With ωB97M-V//r²SCAN+rVV10, we obtain for BCl3 adsorbed on amorphous SiO2 with 4.1 F per nm² (coverage 0.69 per nm², reacted: split into BCl2 (on O) and Cl (on Si), 1 B-Cl bond opened) (remark: not checked against measurements; one small patch, and a learned potential made the glass; the surface is metastable, as it has a lower form; other products may be lower) an E_ads for reactive adsorption from the gas phase (negative if exothermic) of -1.35 eV.

With RPBE-D3//r²SCAN+rVV10, we obtain for SF6 adsorbed on bare Si(100), with buckled dimers (p(2×2)) (coverage 0.85 per nm², reacted: split into SF3 (on Si) and 3 × F (on Si), 3 S-F bonds opened) (remark: the same calculation in r2SCAN+rVV10 missed its lab check; other products may be lower) an E_ads for reactive adsorption from the gas phase (negative if exothermic) of -8.75 eV.